DFT results

4H-SiC [P63mc], B on C's site next to Be on Si's site, 4H polytype, charge -2, spin 1/2, on the hexagonal site of Si and the quasi-cubic site of C, about Cs symmetry, nucleus: Si with 3 C at 1.89 to 1.91 Å and 1 B at 1.91 Å, 1.91 Å from the atom with the most spin, mean of 2 alike by HSE06 (remark: the isotropic part lacks core polarization) => Fermi-contact hyperfine coupling a for silicon-29 20.7 MHz, ²⁹Si anisotropic HFCC A_aniso (A∥ = A_iso + 2A_aniso) -1.95 MHz
diamond cubic silicon, Fe-Au pair (Fe_i–Au_Si), charge 0, spin 3/2, about Cs symmetry, nucleus: Si with 4 Si at 2.35 to 2.41 Å and 1 Fe at 2.64 Å, 2.64 Å from the atom with the most spin by HSE06 (remark: the isotropic part lacks core polarization) => Fermi-contact hyperfine coupling a for silicon-29 -4.92 MHz, ²⁹Si anisotropic HFCC A_aniso (A∥ = A_iso + 2A_aniso) -1.22 MHz
β-silicon nitride, Si-Si pair (Si_N–Si_N), charge -1, spin 1/2, on the N site with 3 Si at a mean 1.73 Å and the N site with 3 Si at a mean 1.73 Å, about C1 symmetry, nucleus: Si with 4 Si at 2.17 to 2.25 Å, part of the defect, 2.17 Å from the atom with the most spin by DD-PBE0 on HSE06 geometries (remark: this charge is never the stable one; the isotropic part lacks core polarization) => Fermi-contact hyperfine coupling a for silicon-29 -9.13 MHz, ²⁹Si anisotropic HFCC A_aniso (A∥ = A_iso + 2A_aniso) -2.04 MHz
Si2N2O [Cmc21], C on N's site next to C on N's site, charge 0, spin 1, about C1 symmetry, nucleus: Si with 1 O at 1.63 Å, 2 N at 1.72 to 1.73 Å and 1 C at 1.81 Å, 1.81 Å from the atom with the most spin by r2SCAN on HSE06 geometries (remark: the isotropic part lacks core polarization) => Fermi-contact hyperfine coupling a for silicon-29 17.5 MHz, ²⁹Si anisotropic HFCC A_aniso (A∥ = A_iso + 2A_aniso) 0.65 MHz
alpha-quartz SiO2 [P3221], Sn on Si's site next to Sn on Si's site, charge -1, spin 1/2, about C1 symmetry, nucleus: Si with 4 O at 1.59 to 1.62 Å, 4.89 Å from the atom with the most spin by PBEsol on HSE06 geometries (remark: a lower, rearranged state exists; the isotropic part lacks core polarization) => Fermi-contact hyperfine coupling a for silicon-29 -25.8 MHz, ²⁹Si anisotropic HFCC A_aniso (A∥ = A_iso + 2A_aniso) -1.42 MHz
zinc blende Si0.5Ge0.5 [F-43m], Au substituting for Si (Au_Si), an ordered alloy, charge +1, spin 1, about C1 symmetry, nucleus: Si with 4 Ge at 2.38 to 2.40 Å, 3.99 Å from the atom with the most spin by PBEsol on HSE06 geometries (remark: the ground state is unsure; the isotropic part lacks core polarization) => Fermi-contact hyperfine coupling a for silicon-29 -4.98 MHz, ²⁹Si anisotropic HFCC A_aniso (A∥ = A_iso + 2A_aniso) -1.97 MHz
hafnon (hafnium silicate), Al-Al pair (Al_Si–Al_Si), charge -1, spin 1/2, about Cs symmetry, nucleus: Si with 4 O at 1.62 to 1.63 Å, 3.95 Å from the atom with the most spin by DD-PBE0 on HSE06 geometries (remark: this charge is never the stable one; the isotropic part lacks core polarization) => Fermi-contact hyperfine coupling a for silicon-29 1.12 MHz, ²⁹Si anisotropic HFCC A_aniso (A∥ = A_iso + 2A_aniso) -0.21 MHz
ordered Hf0.5Zr0.5O2 [Pc], Sr-Si pair (Sr_Hf–Si_Hf), polar orthorhombic phase, Hf and Zr in alternate (001) planes, charge -1, spin 1/2, about C1 symmetry, nucleus: Si with 4 O at 1.66 to 1.68 Å, part of the defect, 3.02 Å from the atom with the most spin by r2SCAN on HSE06 geometries (remark: this charge is never the stable one; the isotropic part lacks core polarization) => Fermi-contact hyperfine coupling a for silicon-29 15.8 MHz, ²⁹Si anisotropic HFCC A_aniso (A∥ = A_iso + 2A_aniso) -0.53 MHz